DFT results

According to DFT-r2SCAN, Ge$_{4}$SSe$_{2}$Te (Pm, no. 6) (+1% biaxial strain in the (001) plane) has a harmonic mean of the directional hole effective masses of 0.598 m_0.